r2SCAN predicts that spinel Cr2HgSe4 has a volume per atom of 23 Å³ per atom.

r2SCAN predicts that sulvanite-type NbCu3Se4 has a volume per atom of 23 Å³ per atom.